DFT results

* zinc-blende CdTe in F-43m, Sn on Cd's site: HSE shortest Sn–Te bond length, q = +2 2.79 angstrom, displacement of Sn from the lattice site in charge state +2 0.01 angstrom, shortest Sn–Te bond length, q = +1 2.89 angstrom, displacement of Sn from the lattice site in charge state +1 0.03 angstrom